a shorted capacitor of wurtzite AlN (0001) between Al(111) electrodes, 8 cation planes thick, fcc Al strained to fit the film, abrupt single-domain model, polarized from bottom to top, with one N vacancy in the layer of cation plane 3 from the bottom, one per 58 Å², neutral cell / LDA on r2SCAN+rVV10 geometries (remark: not checked against measurements; an electrode reconstructed) / defect formation energy of the vacancy (chemical potential from N2 at 0 K, no correction applied) 5.63 eV